At the DFT-r2SCAN level, a (001) slab of BaPdIn (C2/m) (22.8 Å thin film) shows a density of states within about 0.2 eV of the Fermi energy of 0.620 states/eV per atom. According to DFT-PBEsol, a (100) slab of YAgS₂ (C2) (10.0 Å thin film) has an E_vac − E_CBM of 4.32 eV. At the DFT-PBEsol level, Al₃GaBP₅ (Cm) shows a B0 of 95 GPa. At the MACE-MPA-0 (machine-learned potential) level, the point defect Li_Na in NaC (Immm) (sublattice concentration 1/16) shows a substitution energy E_sub of -0.28 eV. According to DFT-r2SCAN, MgIr₂Sn₂ (P3̄m1) has a density of states within about 0.2 eV of the Fermi energy of 0.376 states/eV per atom. At the sX-LDA level, a (112̄0) slab of CdCN₂ (R3̄m) (15.9 Å thin film) shows an ionization energy of 5.64 eV. According to DFT-r2SCAN, the point defect Lu_Sr in SrGe₂O₅ (C2/c) (sublattice concentration 1/4) has an a-axis length of 6.666 Å, a unit-cell parameter b of 8.998 Å, a lattice constant c of 6.964 Å, a ⟨d⟩ from the doped site to its 7 NNs of 2.343 Å and a change in cell volume per atom of 0.111 %. According to HSEsol+SOC, a (110) slab of RhPt₂Ni₂Al₅ (P4/mmm) (6.2 Å thin film) has a density of states within about 0.2 eV of the Fermi energy of 0.309 states/eV per atom.